Simulation summary

α-cristobalite SiO2(101) with 4.9 single silanols per nm², C atom (in C2H6Ga; bonded to 2 H, C and Ga) of the adsorbed product of the step O-GaEt2* → O-GaHEt* + CH2=CH2 (earlier: GaEt3 binds at O-H and loses Et as C2H6), coverage 0.61 per nm² | r²SCAN+rVV10 (remark: the product may have lower forms) | carbon–hydrogen bond length: 1.09 Å | r(C-C): 1.53 Å | carbon–gallium bond length: 1.95 Å | height relative to the topmost heavy atom of the surface before adsorption: 2.2 Å
amorphous Ga2O3, Ga atom (bonded to 5 O; 2.77 Å from the defect) at an O vacancy (charge +2; the missing O was bonded to 3 Ga; nearest metals Ga at 1.8 Å, Ga at 2.1 Å, Ga at 2.4 Å, Ga at 2.8 Å and Ga at 3.3 Å) | DFT (r2SCAN) (remark: not checked against measurements; a learned potential made the glass; the structure isn't a minimum in HSE06; includes a lasting rearrangement of the glass; without the cell's charged background, about 0.2 eV higher per unit of positive charge; with the core hole its sign may differ) | Ga 1s XPS binding energy shift (initial-state approximation) referenced to the mean of all Ga sites in the defect-free film: -0.01 eV | defect-induced initial-state shift in the Ga 1s binding energy of the same atom: 0.20 eV
interstitial O near the interface of amorphous HfO2 on amorphous InGaZn4O7, 1.0 Å into the amorphous InGaZn4O7 from interface 2, bonded to 2 O at charge +2, bonded to 2 Hf + 1 Zn at charge -2 | hybrid DFT (HSE06) (remark: one site in one model) | net spin moment, q = +2: 0.00 μB | d(O–O), shortest bond of the O atom, q = +2: 1.409 Å | net atomic charge on the O atom from IAO population analysis, charge state +2: -0.08 e
hydroxylated wurtzite ZnO(0001), with 5.6 bridging OH per nm², reaction O-In(acac)2* + H2O → O-In(OH)(acac)* + Hacac (co-reactant's ligand exchange; following O-H* + In(acac)3 → O-In(acac)2* + Hacac; the grafted In is bonded to one O and one OH of the surface), 1.08 nm² cell | HSE06-D3(BJ)//r²SCAN+rVV10 (remark: not checked against measurements; the polar slab has an unscreened field) | adsorption energy before reaction (negative if bound): -1.07 eV | reaction energy after desorption of the gaseous product, relative to the separated reactants: 0.78 eV | reaction energy ΔE, separated reactants → separated products, at the most favorable site found: 0.76 eV | reaction energy ΔE, separated reactants → adsorbed products (before desorption): -0.14 eV | desorption energy E_des (gaseous product): 0.92 eV
wurtzite AlN (space group P63mc), Sc on Al's site next to Ti on Al's site, charge 0, spin 1/2, about Cs symmetry, nucleus: Ti with 4 N at 1.96 to 2.04 Å, part of the defect and with the most spin | DD-PBE0 on HSE06 geometries (remark: transition-metal guests' couplings missed their lab check; much of the isotropic part may be the PAW potential's error; the orbital term is left out, and may be large) | A_iso(⁴⁷Ti): 34.5 MHz
SiC (space group F4̄3m, No. 216), under hydrostatic tension | DFT (r2SCAN) (remark: not checked against measurements) | ideal hydrostatic tensile strength (first maximum of the true stress): 40.0 GPa | mean linear strain ε_eng at σ_peak: 16 % | ideal-strength-to-triaxial-modulus ratio σid/(3B): 0.059
amorphous oxide of Ga and Zn in the atomic ratio 5:1, O atom (bonded to 3 Ga; 3.04 Å from the defect) at interstitial H (charge +1; as a hydroxyl; nearest metals Ga at 2.3 Å, Ga at 2.3 Å, Ga at 2.5 Å, Ga at 3.3 Å and Ga at 3.3 Å) | LAK on r²SCAN geometries (remark: such values missed their lab check; a learned potential made the glass) | ¹⁷O quadrupole coupling C_Q (eQV_zz/h): 4.90 MHz
a-In–Ga–Zn–O with cation ratio In:Ga:Zn = 2:3:1, In atom (bonded to 6 O at 2.07 to 2.36 Å) (the higher in coupling of 2 such), non-defective cell, melt-quench realization 6 | LAK on r²SCAN geometries (remark: such values missed their lab check, which had only other elements; a learned potential made the glass; the sign means little, as η is near 1) | ¹¹⁵In NQCC (C_Q): -232 MHz
a-In–Ga–Zn–O with cation ratio In:Ga:Zn = 1:3:6, O atom (bonded to 1 Ga and 3 Zn; 3.55 Å from the defect) at an O vacancy holding two H (charge +2; as one H on metal and a hydroxyl; the missing O was bonded to 4 Zn; nearest metals Zn at 1.8 Å, Zn at 2.1 Å, Zn at 2.7 Å, Zn at 2.9 Å and Ga at 3.5 Å) | DFT (r2SCAN) (remark: not checked against measurements; a learned potential made the glass; without the cell's charged background, about 0.2 eV higher per unit of positive charge; with the core hole its sign may differ) | O 1s XPS binding energy shift (initial-state approximation) referenced to the mean of all O sites in the defect-free film: 0.57 eV | defect-induced initial-state shift in the O 1s binding energy of the same atom: -0.17 eV
hydroxylated m-HfO₂(001) at a bridging OH coverage of 7.6 nm⁻², surface O atom (bonded to 2 Hf, and to Si of the adsorbate; accepting an H bond from O; 0.2 Å below the adsorbate-free surface's top heavy atom) beside intact adsorbed SiF4, coverage = 0.95/nm2 | r²SCAN on r²SCAN+rVV10 geometries | atoms-in-molecules (AIM) charge on O in the ground state: -1.45 e | final-state Bader charge of O, including the core-hole charge: -0.86 e
SiHF₂* → SiHF* + F* on Co/Si-terminated CoSi₂(110) | harmonic transition-state theory on r²SCAN+rVV10//rev-vdW-DF2 (remark: the same calculation in rev-vdW-DF2 missed its lab check on barriers) | log10 of the forward rate constant in s⁻¹ at 200 °C: 5.0 | log10 of the forward rate constant in s⁻¹ at 300 °C: 6.5 | log10 of the forward rate constant in s⁻¹ at 400 °C: 7.5 | 300 °C reverse rate constant per site at unit coverages, log10(k/s⁻¹): 9.6
Al vacancy in the near-interface region of Si₃N₄ on polar-face Al₀.₂₅Ga₀.₇₅N, 3.9 Å inside Al₀.₂₅Ga₀.₇₅N from its N-polar (0001̄) interface with Si₃N₄ (interface 2), bonded to 4 N | hybrid DFT (HSE06) (remark: one site in one model; this method missed its lab check) | A_iso(14N) of the atom with the highest spin population, q = 0: 11.7 MHz
rutile TiO₂ supercell (16 formula units) with 1 La and 1 V substituting for Ti atoms, lowest in energy of the arrangements tried, relaxed to σij = 0, P1 space group, indexed on the ideal rutile cell with a ≤ b | PBEsol on r²SCAN+rVV10 geometries (remark: not checked against measurements; the rutile cell is partly reconstructed; the rutile cell can't hold a distortion that may lower it) | average a-axis dynamical effective charge of titanium: 5.83 e | average Born effective charge of Ti along the b axis: 5.83 e | avg. Ti Born effective charge (BEC, cc component): 7.27 e | average a-axis dynamical effective charge of vanadium: 5.96 e | average Born effective charge of V along the b axis: 6.07 e | avg. V Born effective charge (BEC, cc component): 5.46 e
zinc blende GaSb (space group F4̄3m, No. 216), S-on-Sb substitution, charge state +1, free-carrier scattering neglected, defect concentration 1 × 10²⁰ cm⁻³ | PBEsol (partly with r²SCAN force constants) + T-matrix and Boltzmann transport (remark: the same calculation in r2SCAN missed its lab check on dopants that give free carriers; the host's gap nearly or wholly closes in this functional) | lattice thermal conductivity κL at 300 K in the mass-only approximation for defect scattering: 23.7 W/(m K)
one H substituting for O in amorphous In-Ga-Mg oxide (In:Ga:Mg = 1:1:1), 12 potential electron traps sampled, Fermi level at the conduction band bottom | HISS (remark: a learned potential made the glass; not checked against measurements) | fraction of sites with thermodynamically stable charge state -1: 58 % | fraction of sites with thermodynamically stable charge state +1: 42 %
amorphous oxide of In and Ga in the atomic ratio 1:1, O atom (bonded to 3 In and 1 Ga; 2.85 Å from the defect) at interstitial H (charge +1; as a hydroxyl; nearest metals Ga at 2.4 Å, In at 2.6 Å, In at 2.6 Å, In at 2.7 Å and In at 2.9 Å) | DFT (r2SCAN) (remark: such values missed their lab check; a learned potential made the glass) | ¹⁷O quadrupole coupling C_Q (eQV_zz/h): 2.79 MHz | η (EFG): 0.33
amorphous In-Zn oxide (In:Zn = 1:5), O atom (neighbours Zn at 2.00 Å (which has 4 O), Zn at 2.11 Å (4 O), In at 2.15 Å (6 O), In at 2.21 Å (5 O)), defect-free, quenched sample 5, 1 eV broadening, energy scale calibrated to ZnO's measured peak | LAK with a full core hole on r²SCAN geometries (remark: not checked against measurements; a learned potential made the glass) | maximum cross-section σ_max of the 1st of 2 O K-edge absorption peaks: 0.76 Mb | O K-edge absorption cross section at the 2nd of 2 peaks: 1.06 Mb
uncovered (111) face of platinum, reacted Cl2 (split into 2 × Cl (on Pt)), coverage = 0.94/nm2 | r²SCAN on r²SCAN+rVV10 geometries (remark: other products may be lower) | work function with the adsorbate present: 5.52 eV
HfZrO₄ (space group Pc, No. 7), vacancy–Si defect pair (V_O–Si_Hf), polar orthorhombic phase, Hf and Zr in alternate (001) planes, charge -1, spin 1/2, on the O site with 2 Hf and 1 Zr at a mean 2.11 Å, about C1 symmetry, nucleus: O with 2 Zr at 2.07 to 2.12 Å and 1 Hf at 2.13 Å, 2.77 Å from the atom with the most spin | PBEsol on HSE06 geometries | isotropic ¹⁷O HFCC: -24.6 MHz | anisotropic part b of the ¹⁷O hyperfine interaction (A∥ = a_iso + 2b): -2.90 MHz | atomic spin population (Voronoi partitioning): 0.031 electrons
amorphous In-Ga-Zn oxide (In:Ga:Zn = 5:1:6), O atom (neighbours Ga at 1.85 Å (which has 4 O), Zn at 1.94 Å (4 O), In at 2.14 Å (6 O)), defect-free, quenched sample 7, 1 eV broadening, energy scale calibrated to ZnO's measured peak | r²SCAN with half a core hole (remark: not checked against measurements; a learned potential made the glass) | maximum cross-section σ_max of the 1st of 2 O K-edge absorption peaks: 1.03 Mb | O K-edge absorption cross section at the 2nd of 2 peaks: 1.16 Mb
vanadium adatom on gold (100) | r²SCAN+rVV10 | distance to the closest Au atom at the energetically most favorable site: 2.62 Å | vertical distance above the outermost atom of the clean surface, at the minimum-energy site: 1.53 Å | Bader charge at the preferred adsorption site: 1.09 e | adatom local spin magnetic moment, magnitude, by Hirshfeld analysis at the energetically most favorable site: 2.86 μB
BPSG with an atomic ratio B:P:Si = 3:2:14 (modeled as Si₂₈B₆P₄O₇₅), reaction P=O + H2 → P(H)-OH of one molecule with one P=O bond, at one 1.46 Å bond picked for a low transition state, with the attacked P bonded to O at 1.46, O at 1.55, O at 1.57 and O at 1.57 Å, and the double bond's O to 1 P | r²SCAN+rVV10 (remark: the glass is a bond-switching model) | ΔE_ZPE (free gas + empty glass → pre-reactive complex): 0.14 eV | ΔE_ZPE for the reaction (starting from the free gas and the empty glass): 0.28 eV
gas-phase dissociative electron attachment e⁻ + Co(tBu-dad)2 → Co(tBu-dad)⁻ + tBu-dad, tBu-dad: 1,4-di-tert-butyl-1,4-diazabutadiene | B2GP-PLYP-D3(BJ)//ωB97X-D3(BJ) (remark: not checked against measurements; a ground state's spin is unsure) | thermodynamic threshold (T = 0 K): 2.38 eV
bare Re(0001), ordered monolayer of the phosphonic acid C4H11O3P (R-PO(OH)2 → RPO3H* + ½ H2, R = butyl), 5.08 molecules per nm², 1 per cell | rev-vdW-DF2 (remark: this kind of calculation missed its lab check; such changes were mostly too negative) | change in work function after coating (Δφ): -2.78 eV